| crystal | symmetry | functional | compression modulus [GPa] |
|---|---|---|---|
| Ti2SiN | P63/mmc | DFT (PBEsol) | 196 |